Computed values

At the PBEsol level, random vacancies on the Rh sublattice of rhodium monosilicide (No. 62) (6.0 defects per 100 lattice sites, i.e. 12% of the Rh sublattice) shows a closest Rh···Rh contact of 2.81 Å, a d_min(Rh–Si) of 2.31 Å and a closest Si···Si contact of 2.43 Å.